DFT results

compound & case & functional & remark & activation barrier relative to the adsorbed state [eV] & TS energy vs. separated reactants [eV] & reverse barrier [eV] & energetic span of the reaction path (largest rise from any state to a later one) [eV] \\
\hline
clean buckled-dimer Ge(100)-p(2×2) & reaction SiH(NMe2)3 → SiH(NMe2)2* + NMe2* (dissociative adsorption), 1.28 nm² slab cell & r2SCAN+rVV10 & this method missed its lab check on barriers; a higher saddle may lie on the way & 0.99 & -0.59 & 0.71 & 0.99 \\